formula; system; functional; remark; result
bare W(110) surface; "reaction [C2H3O2]* + Ru(EtCp)2 → EtCp* + [C2H3O2]Ru(EtCp)* (Ru(EtCp)2 = bis(ethylcyclopentadienyl)ruthenium) at a full inhibitor layer of acetic acid (bound by AcOH → C2H3O2* + ½ H2; 7.4 per nm²), less one molecule per cell,, 1.48 nm² of surface per supercell"; optB88-vdW//r²SCAN+rVV10; "not checked against measurements; from a constrained structure, not a true saddle"; "energy of the transition state with respect to the separated reactants 6.41 eV; barrier height measured from the adsorbed state 6.95 eV"
the gas-phase dissociative ionization e⁻ + GeMe3Cl → GeMe2Cl + CH3⁺ + 2 e⁻; -; B2GP-PLYP-D3(BJ)//ωB97X-D3(BJ); not checked against measurements; thermochemical threshold at 0 K 13.15 eV